Calculated properties

## Si-I, Hf(Si), charge-neutral defect, Hf displaced from the lattice site after relaxation
r2SCAN + T-matrix results
remark: not checked against measurements
lowest resonant phonon-scattering frequency, sharp or broad, from the scattering phase shifts: 1.2 THz